{"formula": "monoclinic MgCu2In2S5", "sg": "Cm", "case": "(010)-plane biaxial strain: +4.5%", "xc": "DFT (r2SCAN)", "atomic volume [Å³/atom]": 22.8}